Calculated properties

Ba2Cu3O5 (space group Cmmm); DFT-HSE06; κ-weighted median phonon MFP (HSE06, BTE, 300 K) 18.4 nm; proportion of heat-carrying phonon scattering due to 4-phonon interactions at 300 K (Peierls-Boltzmann equation, HSE06 hybrid functional) 6.8 %; fraction of bulk lattice thermal conductivity retained at a grain size of 50 nm at 300 K (HSE06) 63.4 %
trigonal TlSn2Se3 (space group P-3m1, trigonal), spin-orbit: if heavy; the Boltzmann equation for a metal (r²SCAN, scaled by Ziman's formula, with PBEsol's spin-orbit correction); Ziman resistivity ρ_e-ph at T = 77 K (r²SCAN plus SOC correction, if any) 54.49 μΩ·cm
Sr3CaO4 (space group Imm2); DFT-r2SCAN; lattice thermal conductivity along the most conductive direction at 300 K (BTE, r2SCAN) 18.36 W/(m·K)
tetragonal MgCd4S5 (space group I-4, tetragonal); perturbation theory (r²SCAN); optical dielectric constant (AMSET input) 5.0